DFT-r2SCAN run on amorphous Ta2O5, interstitial B, mean over sites, Fermi level at the valence band's top, against α-rhombohedral B (remark: the same calculation in HSE06 failed its lab check; a learned potential made the glass) finished: formation energy (charge +3) = -8.51 eV, formation energy (charge +2) = -5.13 eV, formation energy (charge +1) = -1.71 eV